DFT results

* gaseous IrCp(CO)(N2), name: carbonyl(cyclopentadienyl)(dinitrogen)iridium: PBE0-D3(BJ)//ωB97X-D3(BJ) (remark: not checked against measurements) vertical ionisation energy (VIE) 7.23 eV, first adiabatic ionization energy 7.09 eV, electron affinity (adiabatic, anion in loosely held pieces) 0.13 eV, VDE of the anionic complex of weakly interacting fragments 1.78 eV
* O-vacancy defect near the Al₂O₃–4H-SiC(0001) interface, 1.8 Å inside the a-Al₂O₃ layer, measured from interface 2 with the C-face (0001̄) of 4H-SiC, site bonded to 3 Al atoms: HSE06 (remark: one site in one model) net spin magnetic moment in charge state 0 0.00 μB, smallest Al-Al interatomic distance across the vacant site (charge state 0) 2.62 angstrom